Calculated properties

Task: estimate the r2SCAN+SOC result for Gd₂ZrO₅ [Cmcm, #63].
Answer: harmonic mean of the directional hole effective masses 1.624 m₀, maximum site-projected spin moment 6.728 μ_B and largest single-atom μ_orb (magnitude) 0.005 μ_B

Task: estimate the rVV10 result for Ta₂Mo₂SSe₆I [Pm, #6] (near configuration).
Answer: pair association energy (negative favors association) 0.187 eV

Task: estimate the r2SCAN result for nickel trialuminide [Pnma, #62].
Answer: D(E) averaged from about 0.4 eV below to about 0.4 eV above EF 0.268 states/eV per atom

Q: What does rVV10 give for a Ti₂TaW₂Mo₄(100) slab [C2/m, #12] (film 12.7 angstroms in thickness) (remark: doubtful: it includes the strain energy of another functional's geometry)?
A: The surface energy σ is 3.27 J m⁻².

Q: What does r2SCAN give for a Sb-for-Zr substitution in AlB2-type zirconium boride (with 4.17% antimony)?
A: The D(E) averaged from about 0.4 eV below to about 0.4 eV above EF is 0.119 states/eV per atom.

Q: What does HSE06 give for Ca₄Mg [I4/m, #87] (remark: doubtful: it includes the strain energy of another functional's geometry)?
A: The ΔHf is -0.01 eV/atom.

Task: estimate the DD-PBE0 result for Rb substituting for Sr (5-fold site) in Sr3Sn2O7 [Cmcm] (1 in 6) (remark: doubtful: the moment doesn't fit the electron count, so bands are partly filled on this k-mesh).
Answer: calculated maximum bandgap in the neighbourhood of the Fermi energy 3.789 eV, calculated energy gap between occupied and unoccupied states 0.000 eV, total spin magnetic moment of the cell 0.750 μ_B and maximum site-projected spin moment 0.118 μ_B

Task: estimate the r2SCAN result for a Pb-for-Mg substitution in Sr₂Mg₂SiGe [P4mm, #99] (on 1 of 8 sublattice sites).
Answer: substitutional energy 1.32 eV

Q: What does PBEsol give for neutral O at an interstitial site in Rh₃Cu [C2/m, #12] (32 atoms/cell)?
A: The D(E) averaged from about 0.4 eV below to about 0.4 eV above EF is 1.314 states/eV per atom.

Task: estimate the r2SCAN result for a vanadium digermanide(11-20) slab [P6₂22, #180] (film 4.0 angstroms in thickness).
Answer: D(E) averaged from about 0.2 eV below to about 0.2 eV above EF 0.637 states/eV per atom

Q: What does PET-OMat-S (machine-learned potential) give for a PtAg₃Zn₄(110) slab [P4/mmm, #123] (film 4.1 angstroms in thickness)?
A: The surface energy σ is 0.92 J m⁻².

Q: What does HSE06 give for Hf₄CN₂ [P1, #1]?
A: The calculated band-gap energy is 0.00 eV.